First-principles data

Compound; Space group; Case; Theory; Remark; Ionization energy [eV]
ordered Hf0.5Ti0.5S2; C2/m; freestanding sheet, 3L; rVV10; doubtful: the cells may differ in a second way, such as a distortion that only some of them made, so their differences needn't come from the stated change; 6.27